Formula	Space group	Functional	net magnetic moment μ [μB per atom]
LiH	Fm-3m	GGA-PBEsol	0.0